DFT results

According to r²SCAN+rVV10, an unsupported (111) nanosheet comprising 8 cationic layers of orthorhombic Pca21-ZrO2 (polar axis [001], H2O-covered surfaces (4 H2O/46 Å² each)) (remark: not checked against measurements) has an avg. bond length (cation layer no. 1 from the +P surface) of 2.133 angstrom, an avg. bond length (cation layer no. 2 from the +P surface) of 2.136 angstrom, an avg. bond length (cation layer no. 3 from the +P surface) of 2.137 angstrom, an avg. bond length (cation layer no. 4 from the +P surface) of 2.138 angstrom, an avg. bond length (cation layer no. 5 from the +P surface) of 2.138 angstrom and an avg. bond length (cation layer no. 6 from the +P surface) of 2.138 angstrom. At the r²SCAN+rVV10 level, a free-standing (010) slab of antipolar orthorhombic (Pbca) Hf0.5Zr0.5O2 with 5 cation layers (Miller indices referred to a 10.0 × 5.2 × 5.1 Å cell, alternating Hf and Zr planes, clean surface) (remark: not checked against measurements) shows a mean bond length in cation plane 1 from the higher-E_vac surface of 2.051 angstrom, a mean bond length in cation plane 2 from the higher-E_vac surface of 2.132 angstrom, a mean bond length in cation plane 3 from the higher-E_vac surface of 2.140 angstrom, a mean bond length in cation plane 4 from the higher-E_vac surface of 2.131 angstrom and a mean bond length in cation plane 5 from the higher-E_vac surface of 2.062 angstrom. At the r²SCAN+rVV10 level, an unsupported (001) nanosheet comprising 4 cationic layers of orthorhombic Pca21-HfO2 (polar axis [001], coverage of 2 H2O per 26 Å² on each face, with 1 H⁺ per 26 Å² shifted from the positive face to the negative face) (remark: not checked against measurements) shows an avg. bond length (cation layer no. 1 from the +P surface) of 2.128 angstrom, an avg. bond length (cation layer no. 2 from the +P surface) of 2.132 angstrom, an avg. bond length (cation layer no. 3 from the +P surface) of 2.132 angstrom and an avg. bond length (cation layer no. 4 from the +P surface) of 2.128 angstrom. At the r²SCAN+rVV10 level, a free-standing brookite TiO2(001) slab with 6 cation layers (O exchanged for NH on both surfaces at 2 per 50 Å² each, indexed to lattice parameters 9.2, 5.4 and 5.1 Å) (remark: not checked against measurements) shows a mean nearest-neighbor cation–anion distance in cation layer 1 from the surface (two-face average) of 1.914 angstrom, a mean nearest-neighbor cation–anion distance in cation layer 2 from the surface (two-face average) of 1.936 angstrom and a mean nearest-neighbor cation–anion distance in cation layer 3 from the surface (two-face average) of 1.940 angstrom.